Computed values

We ran Boltzmann equation in r2SCAN+rVV10 on Tl2GeTe4 (No. 62) (temperature: 300) and found that its mean fractional phonon linewidth at room temperature from r²SCAN Boltzmann transport calculations is 11.73 %.
We ran r2SCAN meta-GGA on tetragonal copper cadmium germanium selenide and found that its lattice thermal conductivity along the most conductive direction at room temperature (BTE, r2SCAN) is 4.31 W/mK.
When Sr(NH2)2 (P21/c) is calculated with r2SCAN+rVV10, the calculated band-gap energy is 2.76 eV.
When Be3MnS4 (No. 121) is calculated with r2SCAN meta-GGA, the volumetric mass density is 2.71 g cm⁻³, the energy relative to the most stable decomposition products is 61 meV atom⁻¹ and the atomization energy per atom is 4.44 eV per atom.
We ran HSE06 hybrid DFT on orthorhombic zinc tantalate and found that its net magnetic moment μ is 0.00 μB/atom.
When Li3Sr2NbP4 (No. 164) (temperature: 900, bands: hse06, carriers: holes, doping: 19) is calculated with AMSET without the carriers' screening of phonons (r2SCAN's bands fitted to HSE06's, with spin-orbit coupling), the AMSET thermopower at 900 K for 10¹⁹ cm⁻³ hole doping is 436 μV/K, the maximum p-type power factor at 900 K from AMSET is 7.1 μW/(cm K²), the p-type PF_max (AMSET, best axis, 900 K) is 7.9 μW/(cm K²), the p-type power factor anisotropy at 900 K (AMSET, best-axis peak over worst-axis value at the same doping) is 1.2 and the figure of merit zT at 900 K and optimal hole doping, using an assumed value of κl is 0.51.
When Sc3GaZr3O12 (No. 146) is calculated with r2SCAN meta-GGA, the enthalpy of formation is -3.55 eV per atom.
We ran r2SCAN meta-GGA on Zn3NiTi2O9 (No. 158) and found that its net magnetic moment μ is 0.00 μB/atom.
We ran HSE06 hybrid DFT on Ba3LaLu2ScO9 (No. 146) (temperature: 300) and found that its lattice contribution to the thermal conductivity at room temperature, maximum over all directions (Boltzmann transport, HSE06) is 1.86 W/mK, its direction-averaged LTC in the isotopically pure limit at room temperature (phonon BTE at the HSE06 level) is 1.58 W/mK, its relative contribution of four-phonon processes to the scattering of heat-carrying modes at room temperature, from the Boltzmann transport equation with HSE06 is 16.7 %, its phonon MFP at 50% of cumulative κL at room temperature from the HSE06 Boltzmann transport equation is 36.4 nm, its κph(300 K) along a from HSE06 Boltzmann transport calculations is 1.44 W/mK and its phononic thermal conductivity κph parallel to the crystallographic b axis at room temperature from the BTE at the HSE06 level is 1.44 W/mK.
When Sr3SnTe4 (No. 166) is calculated with r2SCAN+rVV10, the enthalpy of formation is -1.57 eV per atom.
When thallium indium disulfide (No. 194) is calculated with r2SCAN meta-GGA, the K0 is 54 GPa.
We ran r2SCAN+rVV10 on (ClF2)(PF6) (No. 2) and found that its enthalpy of formation is -2.00 eV per atom. In experiments on (ClF2)(PF6) (phase not stated), the formation enthalpy is -436.7 kcal/mol (298 K).